Computed values

compound  space group  theory  remark  energy of mixing from CaPdP and SrPdP in the Pmc21 structure [meV/atom]
SrCa$_3$Pd$_4$P$_4$  Pmm2  r2SCAN meta-GGA  doubtful: the cell and its end members may not have kept one structure  12.63